Computed values

compound, space group, system, method, maximum first-shell bond length around sulfur [Å], strain perpendicular to the (001) plane [%]
SnCu2S3, Imm2, "(001) biaxial strain, ε = -2%", r²SCAN, 2.503, 2.530